rhombohedral palladium copper silicide (PdCuSi4) in R-3m, rhombohedral by DFT-PBE -> lattice constant a 4.127 Å, lattice constant c 19.21 Å, density 4.963 g/cm³, mean distance to the nearest neighbour 2.449 Å, mean distance from Si to its 4 nearest neighbours 2.487 Å